When S4 Ti1 V1 (I41md) is calculated with DFT (r2SCAN), the formation energy is -1.1 eV per atom.

When Cs2Na2MgCd3Sb4 (Cm) is calculated with SevenNet-0 (machine-learned potential), the formation energy is -0.4 eV per atom.

When Hf1 S2 Se1 Sn1 Te3 Zr1 (Cm) is calculated with TM (remark: doubtful: it includes the strain energy of another functional's geometry), the formation energy is -0.9 eV per atom.

When LaNi2SbN (Cmcm) is calculated with BLYP, the formation energy is -0.6 eV per atom.

We ran r²SCAN+D4 on sodium copper trifluoride (NaCuF3) (Pnma) and found that its formation energy is -2.3 eV per atom.

We ran DFT-PBEsol on a freestanding sheet of Ga1 In3 Se2 Te2 and found that its formation energy is -0.4 eV per atom.

When Ta5MoIr6 (Pm) is calculated with MS1 (remark: doubtful: it includes the strain energy of another functional's geometry), the formation energy is -0.6 eV per atom.

We ran MACE-MPA-0 (machine-learned potential) on Rb1 S1 Se2 Sn1 (P-1) and found that its formation energy is -0.7 eV per atom.

We ran DFT (r2SCAN) on Ca4 Cd1 O5 (C2/m) and found that its formation energy is -2.9 eV per atom.

When Cd2 Mg1 Te3 (Cc) is calculated with DFT-PBEsol, the formation energy is -0.5 eV per atom.

We ran PET-OMAD-S (machine-learned potential) on Cd2 Mg1 S2 Se4 Zn3 (Cm) and found that its formation energy is -0.8 eV per atom.

We ran DFT-PBEsol on Ta1 Ti2 (P6/mmm) and found that its formation energy is 0.1 eV per atom.

We ran RPA@r²SCAN on Li3Al2GaO6 (C2/m) (remark: doubtful: it includes the strain energy of another functional's geometry) and found that its formation energy is -2.8 eV per atom.

When Mg5Pt6Al (Immm) is calculated with OFR2 (remark: doubtful: it includes the strain energy of another functional's geometry), the formation energy is -0.9 eV per atom.

When Al4 Cr3 (I4/mmm) is calculated with DFT-PBEsol, the formation energy is -0.1 eV per atom.

We ran rMS-RPBEl on Mo4 Pd3 Pt5 (C2) (remark: doubtful: it includes the strain energy of another functional's geometry) and found that its formation energy is -0.3 eV per atom.